{"formula": "IrCoSr2O6", "sg": "P-1", "xc": "r2SCAN+U", "electron DOS effective mass [mₑ]": 4.0, "300 K effective density of conduction-band states NC [cm⁻³]": 2e+20, "gap to the next-higher conduction band in the same spin channel [eV]": 0.00, "hole effective mass [mₑ]": 3.2, "hole DOS effective mass [mₑ]": 3.2, "effective density of states for holes at T = 300 K [cm⁻³]": 1.5e+20}
{"formula": "Cs3LiPu2Se6", "sg": "C2/m", "xc": "r2SCAN+rVV10", "electron DOS effective mass [mₑ]": 7.9, "300 K effective density of conduction-band states NC [cm⁻³]": 5.5e+20, "gap to the next-higher conduction band in the same spin channel [eV]": 0.02, "energy separation to the opposite-spin conduction band minimum [eV]": 1.62, "hole effective mass [mₑ]": 7.5, "hole DOS effective mass [mₑ]": 7.2}
{"formula": "NpNiCeO6", "sg": "P-31c", "xc": "r2SCAN+U", "electron DOS effective mass [mₑ]": 40, "300 K effective density of conduction-band states NC [cm⁻³]": 6.4e+21, "gap to the next-higher conduction band in the same spin channel [eV]": 0.00, "energy separation to the opposite-spin conduction band minimum [eV]": 0.05, "hole DOS effective mass [mₑ]": 37, "effective density of states for holes at T = 300 K [cm⁻³]": 5.6e+21}
{"formula": "C8H34Al2N6O16P4", "sg": "P-1", "xc": "r2SCAN+rVV10", "electron DOS effective mass [mₑ]": 1.4, "300 K effective density of conduction-band states NC [cm⁻³]": 4.1e+19, "energy separation between the two lowest conduction bands [eV]": 0.80, "hole effective mass [mₑ]": 18, "hole DOS effective mass [mₑ]": 9.8, "effective density of states for holes at T = 300 K [cm⁻³]": 7.7e+20}